DFT results

At the r²SCAN level, La3CuO6 (space group P2/m) (no spin) shows an energy of formation of -2.97 eV/atom. According to r²SCAN, the zinc manganese chromium oxide ZnMnCrO<sub>4</sub> (space group P4<sub>3</sub>) has a volume of 10.4 Å³/atom.